{"formula": "lone Mo atom on a free-standing graphene sheet with a 555777-type double vacancy", "xc": "RPBE on r2SCAN+rVV10 geometries", "remark": "the same calculation in r2SCAN+rVV10 missed its lab check; the saddle is unconfirmed", "energy relative to the free atom (at the transition state for passing through) [eV]": 1.77, "energy relative to an adatom on the pristine sheet (at the transition state for passing through) [eV]": 1.60}
{"formula": "single Mo atom on freestanding 1T-ZrS2 monolayer with one S vacancy in the top S layer", "xc": "RPBE on r2SCAN+rVV10 geometries", "remark": "the same calculation in r2SCAN+rVV10 missed its lab check; the top is a crossing of two electronic states", "energy relative to the free atom (at the transition state for passing through) [eV]": -1.39, "energy relative to an adatom on the pristine sheet (at the transition state for passing through) [eV]": 2.24}
{"formula": "single Ir atom on unsupported 1H-phase MoTe2 monolayer with one substitutional O at an upper-face Te site", "xc": "RPBE on r2SCAN+rVV10 geometries", "remark": "the same calculation in r2SCAN+rVV10 missed its lab check; may not be converged", "energy relative to the free atom (at the transition state for passing through) [eV]": -2.60, "energy relative to an adatom on the pristine sheet (at the transition state for passing through) [eV]": 0.12}
{"formula": "Zr (single atom) / free-standing pristine 1L 1H-MoTe2", "xc": "rev-vdW-DF2 on r2SCAN+rVV10 geometries", "remark": "the same calculation in r2SCAN+rVV10 missed its lab check; the top is a crossing of two electronic states", "energy relative to the free atom (at the transition state for passing through) [eV]": -2.12}
{"formula": "single Mg atom on freestanding 1T-SnS2 monolayer with one S vacancy in the top S layer", "xc": "RPBE on r2SCAN+rVV10 geometries", "remark": "the same calculation in r2SCAN+rVV10 missed its lab check", "energy relative to the free atom (at the transition state for passing through) [eV]": -1.16, "energy relative to an adatom on the pristine sheet (at the transition state for passing through) [eV]": 0.58}
{"formula": "one Ta atom on defect-free freestanding single-layer 1T-TiS2", "xc": "HSE06+rVV10 on r2SCAN+rVV10 geometries", "remark": "the same calculation in r2SCAN+rVV10 missed its lab check", "energy relative to the free atom (at the transition state for passing through) [eV]": -5.66}
{"formula": "Ga single atom + V_S(top) + V_S(bottom), nearest pair, in free-standing 1T-HfS2 monolayer", "xc": "rev-vdW-DF2 on r2SCAN+rVV10 geometries", "remark": "the same calculation in r2SCAN+rVV10 missed its lab check; may not be converged", "energy relative to the free atom (at the transition state for passing through) [eV]": -1.70, "energy relative to an adatom on the pristine sheet (at the transition state for passing through) [eV]": 0.60}
{"formula": "isolated P atom on suspended pristine monolayer h-BN", "xc": "rev-vdW-DF2 on r2SCAN+rVV10 geometries", "remark": "r2SCAN+rVV10 missed the one such barrier measured; bonds of the sheet break open; the guest pulls one of the sheet's atoms from its place; partly strain, at r2SCAN+rVV10's lattice constant", "energy relative to the free atom (at the transition state for passing through) [eV]": 5.48}
{"formula": "one Al atom on free-standing monolayer 1T-PtS2 with one S vacancy in the upper face", "xc": "RPBE on r2SCAN+rVV10 geometries", "remark": "the same calculation in r2SCAN+rVV10 missed its lab check; may not be converged", "energy relative to the free atom (at the transition state for passing through) [eV]": -1.01, "energy relative to an adatom on the pristine sheet (at the transition state for passing through) [eV]": 0.27}
{"formula": "one Ti atom on free-standing monolayer 1T-PtSe2 with one Se vacancy in the upper face", "xc": "RPBE on r2SCAN+rVV10 geometries", "remark": "the same calculation in r2SCAN+rVV10 missed its lab check", "energy relative to the free atom (at the transition state for passing through) [eV]": -2.84}
{"formula": "single Ir atom on freestanding h-BN monolayer with a 21.8° tilt grain boundary of pentagon-heptagon (5-7) pairs containing N-N bonds", "xc": "rev-vdW-DF2 on r2SCAN+rVV10 geometries", "remark": "the same calculation in r2SCAN+rVV10 missed its lab check; the highest hop lies on one face, not in the crossing", "energy relative to the free atom (at the transition state for passing through) [eV]": -0.66, "energy relative to an adatom on the pristine sheet (at the transition state for passing through) [eV]": 0.34}
{"formula": "one Cr atom on defect-free freestanding single-layer 1T-ZrS2", "xc": "RPBE on r2SCAN+rVV10 geometries", "remark": "the same calculation in r2SCAN+rVV10 missed its lab check; may not be converged", "energy relative to the free atom (at the transition state for passing through) [eV]": 0.07}
{"formula": "Mg atom adsorbed on free-standing graphene containing a divacancy with 4 O-for-C substitutions around its edge", "xc": "RPBE on r2SCAN+rVV10 geometries", "remark": "the same calculation in r2SCAN+rVV10 missed its lab check; the top is a crossing of two electronic states; may not be converged", "energy relative to the free atom (at the transition state for passing through) [eV]": 0.54, "energy relative to an adatom on the pristine sheet (at the transition state for passing through) [eV]": 0.49}
{"formula": "single Cu atom on unsupported 1H-phase MoSe2 monolayer with one substitutional O at an upper-face Se site", "xc": "RPBE on r2SCAN+rVV10 geometries", "remark": "the same calculation in r2SCAN+rVV10 missed its lab check; the path crosses beside the opening", "energy relative to the free atom (at the transition state for passing through) [eV]": 1.54, "energy relative to an adatom on the pristine sheet (at the transition state for passing through) [eV]": 2.22}
{"formula": "one S atom on free-standing monolayer h-BN with a single N vacancy", "case": "the relaxed defect's two sides differ, and one is called the upper", "xc": "HSE06-D3(BJ) on r2SCAN+rVV10 geometries", "remark": "r2SCAN+rVV10 missed the one such barrier measured; partly strain, at r2SCAN+rVV10's lattice constant", "energy relative to the free atom (at the transition state for passing through) [eV]": -4.36, "energy relative to an adatom on the pristine sheet (at the transition state for passing through) [eV]": -3.58}
{"formula": "one Cr atom on free-standing monolayer 1H-MoS2 with two S vacancies, one in each face and as close as they can be", "xc": "r2SCAN+rVV10", "remark": "this method missed its lab check; the top is a crossing of two electronic states", "energy relative to the free atom (at the transition state for passing through) [eV]": 0.49, "energy relative to bulk Cr (at the transition state for passing through) [eV]": 4.24, "energy relative to an adatom on the pristine sheet (at the transition state for passing through) [eV]": 1.86}